First-principles data

At the r2SCAN meta-GGA level, Ag (+1.5% biaxial strain in the (001) plane) shows a resistivity times mean free path, ρλ (in the basal plane) of 8.486 10⁻¹⁶ Ω m² and a resistivity times mean free path, ρλ (along c) of 8.565 10⁻¹⁶ Ω m².
According to DFT (PBEsol), kotulskite (PdTe) has a resistivity times mean free path, ρλ (in the basal plane) of 11.71 10⁻¹⁶ Ω m² and a resistivity times mean free path, ρλ (along c) of 6.696 10⁻¹⁶ Ω m².